DFT results

Q: What does DFT (r2SCAN) give for L12 VPd$_3$ (+1% biaxial strain in the (001) plane, other dimensions held)?
A: The largest spin moment on one atom is 1.671 μB.

Q: What does B1WC give for Cs$_2$NaMnH$_6$ [P-3m1, #164] (-1.5% biaxial strain in the (0001) plane)?
A: The largest spin moment on one atom is 2.110 μB.

Task: estimate the DFT (r2SCAN) result for Y$_2$MnZrS$_6$ [R3, #146] (-0.8% biaxial strain in the (10-10) plane).
Answer: largest spin moment on one atom 4.400 μB, energy relative to the unstrained cell 0.954 meV/atom and mean in-plane stress, positive in tension -0.793 GPa

Task: estimate the PBE+U result for SrV$_3$Mn$_4$O$_{12}$ [R-3, #148].
Answer: largest spin moment on one atom 3.950 μB